Simulation summary

compound  space group  method  energy of mixing from ZnSe and HgSe in the F-43m structure [meV/atom]
ordered Zn<sub>0.5</sub>Hg<sub>0.5</sub>Se  No. 115  DFT (PBE)  18.16